formula  case  functional  remark  result
stack of two identically oriented MoS₂ monolayers gliding from the AbA BcB to the AbA CaC arrangement  sites lettered from the bottom, anions in capitals  DFT (LDA)  not checked against measurements  2D elastic stiffness c11 (single layer) 146.7 N/m; 2D elastic stiffness c12 (single layer) 33.5 N/m
a free-standing (011) film of 6 cation layers cut from polar orthorhombic (Pca21) HfO2  polar axis c, with 3 H2O taken up on each face and 1 × (H⁺ taken off on the positive face and H⁺ added on the negative face) per 37 Å² cell  r2SCAN+rVV10  not checked against measurements  surface energy γ (mean of both faces, relative to the crystal and free H2O at 0 K) -0.09 J/m²; total energy referenced to the bulk monoclinic (P21/c) crystal and isolated H₂O molecules at T = 0 K 9.0 meV per cation; relative energy of the parent bulk polymorph, referenced to bulk monoclinic P21/c 44.8 meV per cation; change in total energy per cell when the adsorbate-free film takes up H₂O (negative if stabilizing) -10.758 eV
polar orthorhombic (Pca21) HfO2 with Sn on 3.12% of the cation sites  stress-free, one quasi-random Hf31SnO64 cell  DFT (r2SCAN)  not checked against measurements  average high-frequency dielectric constant ε_∞ 4.71
short-circuited Cu(111)/Hf₀.₅Zr₀.₅O₂(111)/Cu(111) capacitor with the film in the ferroelectric Pca2_1 phase  6 cation planes thick, ordered alloy, fcc Cu strained to fit the film, abrupt single-domain model, polarization counted from cubic fluorite  PBEsol with a finer k-mesh on r2SCAN+rVV10 geometries  the same calculation in HSE06 missed its lab check; the electrode is strained by up to 5.7%  electron barrier Φ_e at the interface with negative bound polarization charge 1.44 eV; electron barrier Φ_e at the interface with positive bound polarization charge 1.32 eV; p-type Schottky barrier with polarisation pointing away from the interface 2.58 eV; hole barrier height for polarization directed toward the interface 2.71 eV
amorphous SiO₂ surface with an OH density of 4.1 nm⁻²  bis(ethylcyclopentadienyl)ruthenium adsorbed on a full inhibitor layer of butyl(dimethylamino)dimethylsilane (bound by SiMe2(nBu)(NMe2) + H* → SiC6H15* + C2H7N; 2.1 per nm²), 1.45 nm² cell  transition-state theory on rev-vdW-DF2//r2SCAN+rVV10  not checked against measurements; one patch of a glass that a learned potential made; the slab has a lower form; with estimated vibrations  Arrhenius E_des for intact molecular desorption at 250 °C 0.57 eV; log10 of the rate constant for non-dissociative desorption in s⁻¹ at 150 °C 11.5; log10 of the rate constant for non-dissociative desorption in s⁻¹ at 250 °C 12.8
an isolated pair of neutral Mo and La atoms  lowest electronic state found, relative to the separate atoms  scalar-relativistic CCSD(T)  not checked against measurements  interaction energy at a separation of 0.8 Å 646.0 eV; interaction energy at a separation of 1 Å 262.8 eV; interaction energy at a separation of 1.1 Å 166.9 eV; interaction energy at a separation of 1.2 Å 106.6 eV; interaction energy at a separation of 1.3 Å 67.35 eV; interaction energy at a separation of 1.4 Å 41.31 eV
the gas-phase dissociative electron attachment e⁻ + MnI(CO)5 → MnI(CO)4⁻ + CO  -  PBE0-D3(BJ)//ωB97X-D3(BJ)  not checked against measurements  thermochemical onset at 0 K -1.21 eV
amorphous In-Ga-O with In:Ga = 1:2  O atom (bonded to 1 In and 2 Ga at 1.85 to 2.28 Å), defect-free, quenched sample 1  r2SCAN with semicore states  such values missed their lab check; a learned potential made the glass  ¹⁷O C_Q 4.38 MHz
the reaction Mo((CH3)3CN)(N(CH3)2)2* → Mo((CH3)3CN)(N(CH3)2)* + N(CH3)2* on Si-terminated Mo3Si(110)  -  rev-vdW-DF2  this method missed its lab check  energy barrier for the surface reaction from the adsorbed initial state 0.36 eV
amorphous InGaZnO4  Zn atom (with a share of the trapped electrons; neighbours O at 2.01, 2.01 and 2.22 Å; nearest metal Ga at 2.48 Å; 3.75 Å from the defect) at interstitial H (charge -1; as a hydroxyl; nearest metals Ga at 2.4 Å, Ga at 2.5 Å, Zn at 2.8 Å, Ga at 2.9 Å and Ga at 3.1 Å)  LAK on r2SCAN geometries  such values missed their lab check; a learned potential made the glass; metals trap two of the electrons, and in HSE06 such forms are almost never as stable as charge +1  zinc-67 quadrupolar coupling C_Q 27.9 MHz; quadrupole asymmetry parameter η 0.70
BuSH adsorbed on bare Si(100), with buckled dimers (p(2×2))  coverage 0.85 per nm², intact  ωB97M-V//r2SCAN+rVV10  the same calculation in r2SCAN+rVV10 missed its lab check  adsorption energy (negative if bound) -1.62 eV
the gas-phase reaction SbMe3 + NH3 → SbMe2(NH2) + CH4  -  transition-state theory on PBE0-D3(BJ)  not checked against measurements; the barrier from the reactants' complex may be much higher  base-10 logarithm of the per-molecule reaction rate in s⁻¹ at 200 °C and p(co-reactant) = 100 Pa -17.1; base-10 logarithm of the per-molecule reaction rate in s⁻¹ at 300 °C and p(co-reactant) = 100 Pa -13.5; base-10 logarithm of the per-molecule reaction rate in s⁻¹ at 400 °C and p(co-reactant) = 100 Pa -11.0